DFT results

r2SCAN meta-GGA run on Ag2ZnIn (100) (I4/mmm), 4.1 Å slab finished: computed electronic band gap = 0.0 eV